First-principles data

## ZrMnCsSe3 [Cmcm]
r2SCAN+rVV10 results
calculated band gap Eg of the nonmetallic spin channel: 0.96 eV

## AmCdCsTe3 [Cmcm]
r2SCAN+rVV10 results
calculated band gap Eg of the nonmetallic spin channel: 2.37 eV

## PuCu2Cs2O6 [C2/m]
r2SCAN+U results
calculated band gap Eg of the nonmetallic spin channel: 1.75 eV

## RhZn2O4 [P4122]
r²SCAN results
calculated band gap Eg of the nonmetallic spin channel: 2.38 eV

## AmCuBr6 [C2/m]
r2SCAN+rVV10 results
calculated band gap Eg of the nonmetallic spin channel: 2.94 eV

## MnMg2LiO4 [I-4m2]
r2SCAN+U results
calculated band gap Eg of the nonmetallic spin channel: 3.88 eV

## CrCu4Li3O8 [C2/m]
r2SCAN+U results
calculated band gap Eg of the nonmetallic spin channel: 1.47 eV

## InCu2K3F9 [C2/m]
r²SCAN results
calculated band gap Eg of the nonmetallic spin channel: 1.67 eV

## SnAmCrEuO6 [F-43m]
r2SCAN+U results
calculated band gap Eg of the nonmetallic spin channel: 2.29 eV

## Cu2RhO6Se [C2/c]
r2SCAN+U results
calculated band gap Eg of the nonmetallic spin channel: 0.69 eV

## Pa2PuS6 [C2/m]
r2SCAN+rVV10 results
calculated band gap Eg of the nonmetallic spin channel: 2.35 eV

## V4CrSe8 [F-43m]
r²SCAN results
calculated band gap Eg of the nonmetallic spin channel: 1.39 eV

## NiLiK2Cl6 [R-3m]
r2SCAN+U results
calculated band gap Eg of the nonmetallic spin channel: 2.44 eV

## Zn2RbF6 [P-31m]
r²SCAN results
calculated band gap Eg of the nonmetallic spin channel: 6.47 eV

## RhNi2Ag3O6 [C2/m]
r2SCAN+U results
calculated band gap Eg of the nonmetallic spin channel: 1.92 eV

## K3(CO3)2 [Pnnm]
r²SCAN results
calculated band gap Eg of the nonmetallic spin channel: 5.42 eV

## Eu2CoS2O14Te2 [P-1]
r2SCAN+U results
calculated band gap Eg of the nonmetallic spin channel: 3.41 eV

## Yb2RuOsO6 [C2/m]
r²SCAN results
calculated band gap Eg of the nonmetallic spin channel: 1.58 eV

## Cu6KCl12 [R-3]
r2SCAN+rVV10 results
calculated band gap Eg of the nonmetallic spin channel: 4.40 eV

## ZrYBa2O6 [C2/m]
r²SCAN results
calculated band gap Eg of the nonmetallic spin channel: 5.03 eV

## Cu2AsF6 [C2/c]
r2SCAN+U+rVV10 results
calculated band gap Eg of the nonmetallic spin channel: 4.05 eV

## Na2CrVN4 [I-4]
r²SCAN results
calculated band gap Eg of the nonmetallic spin channel: 1.99 eV

## Mn5S8 [F-43m]
r²SCAN results
calculated band gap Eg of the nonmetallic spin channel: 0.54 eV

## Rb2HgPuO6 [C2/m]
r²SCAN results
calculated band gap Eg of the nonmetallic spin channel: 2.08 eV

## Am6PuO12 [R-3]
r²SCAN results
calculated band gap Eg of the nonmetallic spin channel: 3.80 eV